When orthorhombic SnCu₂Ag(100) in Ama2 (6.7 Å film) is calculated with GGA-PBE, the DOS within ~0.2 eV of E_F is 0.402 states/eV per atom.